Simulation summary

DFT (r2SCAN) gives a Gd dopant on a Ta site (Gd_Ta) in ferroelectric TaLiO3 (R3c, no. 161) a unpaired electrons outside 4f shells (charge +2) of 0.0, a unpaired electrons outside 4f shells (charge -1) of 1 and a unpaired electrons outside 4f shells (charge -2) of 0.0.